First-principles data

With HSE06 hybrid DFT, we obtain for Y on La's site next to Zr on La's site in hexagonal La2O3 (P-3m1) (charge 0, spin 1/2, about Cs symmetry, nucleus: La with 7 O at 2.39 to 2.79 Å, 3.5 Å from the atom with the most spin, mean of 2 alike) (remark: this charge is never the stable one; the isotropic part lacks core polarization) a smallest-magnitude principal value of the ¹³⁹La hyperfine tensor of 3.65 MHz, an intermediate-magnitude principal value of the HFC tensor A(¹³⁹La) of -6.74 MHz and a largest-magnitude principal value of the ¹³⁹La hyperfine tensor of -8.21 MHz.